Computed values

With harmonic transition-state theory on rev-vdW-DF2, we obtain for the reaction CH3C(CH3)OH* → CH3C(CH3)O* + H* on Ru(0001) (remark: this method missed its lab check on barriers) a log10 of the forward rate constant in s⁻¹ (200 °C) of 7.5, a log10 of the forward rate constant in s⁻¹ (300 °C) of 8.5, a log10 of the forward rate constant in s⁻¹ (400 °C) of 9.2 and a log10 of the backward rate constant in s⁻¹ (300 °C, per site at unit coverages) of 2.4.